According to DFT-r2SCAN, interstitial H in amorphous In-Si-O with an In/Si atomic ratio of 14/1 (EF at CBM, ½H2 as reference state, 152-atom structure no. 1) (remark: a learned potential made the glass; not checked against measurements) has a minimum formation energy among the sites for charge +1 of -1.59 eV and a formation energy at the energetically preferred site for net charge -1, taking only the hydride form for the -1 state of 1.20 eV.
According to HISS, H_i in a-In-W-Zn-O (In:W:Zn = 3:1:2) (EF at CBM, ½H2 as reference state, 155-atom structure no. 3) (remark: a learned potential made the glass; not checked against measurements; includes a lasting rearrangement of the glass) has a ΔEf of OH adjacent to two trapped electrons at its lowest-energy site (q = -1) of -0.65 eV.
According to HISS, interstitial H in amorphous In-Si-O with an In/Si atomic ratio of 5/1 (EF at CBM, ½H2 as reference state, 155-atom structure no. 6) (remark: a learned potential made the glass; not checked against measurements; includes a lasting rearrangement of the glass) has a ΔEf of OH adjacent to two trapped electrons at its lowest-energy site (q = -1) of -0.78 eV.
According to HSE06 (relaxed in HSE06), H_i in a-In-Ga-Zn-O (In:Ga:Zn = 1:1:4) (EF at CBM, ½H2 as reference state, 156-atom structure no. 6) (remark: a learned potential made the glass; not checked against measurements) has a ΔEf of OH adjacent to two trapped electrons at its lowest-energy site (q = -1) of 0.35 eV.
According to DFT-HSE06, O-vacancy defect in amorphous In2O3 (EF at CBM, ½O2 as reference state, 180-atom structure no. 4) (remark: a learned potential made the glass; not checked against measurements) has a minimum formation energy among the sites for charge +2 of 0.87 eV.